Computed values

Task: estimate the SCAN result for a (110)-oriented surface of zinc-blende GaSb (F-43m, No. 216) (film thickness 8.6 Å).
Answer: electron affinity 4.07 eV
In experiments on it, the electron affinity is 4.06 eV (single crystal, (110) face, photoelectric threshold minus gap).